Computed values

GFN1-xTB (tight binding) predicts that 15R-silicon carbide (R3m) (-0.75% biaxial strain in the (0001) plane) has an average electron effective mass of 0.55 m_0. Experimentally, unstrained SiC (15R, R3m) has an electron mass of 1 m_e.

PBEsol predicts that Zr2SiGeO8 (Pmmm) has an average electron effective mass of 0.38 m_0.

PBEsol gives La4HfZr2O12 (R-3) (+1% uniaxial strain along [11-20]) an average electron effective mass of 1.36 m_0.

LDA predicts that h-BN (P63/mmc) (-2.4% uniaxial strain along [1-100], other dimensions held) has an average electron effective mass of 0.51 m_0.

PBEsol gives orthorhombic sodium magnesium fluoride (Pnma) (+4.5% uniaxial strain along [100], other dimensions held) an average electron effective mass of 0.53 m_0.

LDA predicts that monoclinic Cd3ZnS3Se (Pm) (+2.25% uniaxial strain along [010]) has an average electron effective mass of 0.12 m_0.

r2SCAN predicts that tetragonal Rb2FBr (P4/mbm) has an average electron effective mass of 0.42 m_0.

PBEsol gives rhombohedral TiSi3O8 (R3m) (-3% uniaxial strain along [1-100]) (remark: doubtful) an average electron effective mass of 5.57 m_0.

LDA gives tetragonal Li4WO4 (I4/mmm) an average electron effective mass of 1.42 m_0.

rev-vdW-DF2 gives rhombohedral InAlAsCl (R3m) an average electron effective mass of 0.50 m_0.

PBEsol predicts that monoclinic BiNbTe5 (Pm) (remark: doubtful) has an average electron effective mass of 1.96 m_0.

PBEsol predicts that cubic BST50 (Fm-3m) (+1.5% uniaxial strain along [111], other dimensions held) has an average electron effective mass of 0.56 m_0.

LDA predicts that rhombohedral ScAlN2 (R-3m) (+2% biaxial strain in the (0001) plane, other dimensions held) has an average electron effective mass of 0.34 m_0.

r2SCAN gives half-Heusler TiFeTe an average electron effective mass of 0.68 m_0.

r²SCAN+D3(BJ) gives rhombohedral MgZnNBr (R3m) (at 0.5 GPa) an average electron effective mass of 0.19 m_0.

LDA gives rhombohedral Bi3InS3Se3 (R3m) (-1% biaxial strain in the (001) plane) an average electron effective mass of 0.17 m_0.

vdW-DF-cx gives tetragonal CsRbGe2Br6 (P4/mmm) (on the lattice of CsRbSn2Br6) an average electron effective mass of 0.22 m_0.

PBE gives KLaHf2O6 (Amm2) an average electron effective mass of 0.63 m_0.

PBEsol+D3 predicts that a sheet of Al4TeSe2S (+4% uniaxial strain in its plane, at right angles to a shortest lattice vector) has an average electron effective mass of 0.52 m_0.

PBEsol gives monoclinic Sn3SiO8 (C2) (on the lattice of SiGe3O8) an average electron effective mass of 0.37 m_0.

PBE+D3(BJ) predicts that monoclinic WMoS3Se (Cm) (+1.5% biaxial strain in the (100) plane) has an average electron effective mass of 0.53 m_0.

PBE predicts that Pb2TiSiO6 (P4/mmm) (remark: doubtful) has an average electron effective mass of 1.42 m_0.

GLLB-SC predicts that monoclinic PbGeSSe (Pm) has an average electron effective mass of 0.38 m_0.

GFN1-xTB (tight binding) predicts that GeSi4C5 (I-4m2) has an average electron effective mass of 0.42 m_0.

PBE gives BaPbSn2O6 (Pmm2) (+2% biaxial strain in the (100) plane) an average electron effective mass of 0.21 m_0.

GFN1-xTB (tight binding) gives orthorhombic Ti3GeO8 (Cmmm) (remark: doubtful) an average electron effective mass of 1.63 m_0.

r2SCAN gives Ba2H3NO6 (P-62m) an average electron effective mass of 3.39 m_0.

PBEsol gives trigonal CdZn3S3Te (P3m1) (remark: doubtful: the gap is so narrow that the bands may be inverted) an average electron effective mass of 0.12 m_0.

PBE gives tetragonal SnGeSi14 (P-42m) an average electron effective mass of 0.27 m_0.

GLLB-SC gives orthorhombic GeTiO4 (Pmn2_1) an average electron effective mass of 0.72 m_0.

r2SCAN predicts that hexagonal germanium monotelluride (P6_3/mmc) (remark: doubtful: the gap is so narrow that the bands may be inverted) has an average electron effective mass of 0.05 m_0.

SCAN predicts that trigonal In5ScN6 (P31m) has an average electron effective mass of 0.14 m_0.